Crystal  Space group  System  Theory  Result
scandium bismuth selenide ScBiSe  I4/mmm  -  HSE12s  volume 25 Å³/atom
ordered CuInS0.5Se1.5  C2  -  MS1  formation energy -0.4 eV/atom
intermetallic MoAu2  Fd-3m  -  MS2  volume 17 Å³/atom
lithium thallium oxide LiTlO  R-3m  -  rev-vdW-DF2  formation energy -1.3 eV/atom
C1 O1 Zr2  P4/mmm  -  PBEsol  volume 12 Å³/atom
Co1 Ir3 S4 Sb4  R3  -  r2SCAN  electron effective mass 0.50 m_e
ordered TiS0.5Se1.5  Pm  uniaxial strain ∥ [100]: +1.5%  r2SCAN+D3(BJ)  volume 21 Å³/atom
Nb4Ru3Mo2  P-3m1  -  PBEsol+DMFT  calculated band gap 0.0 eV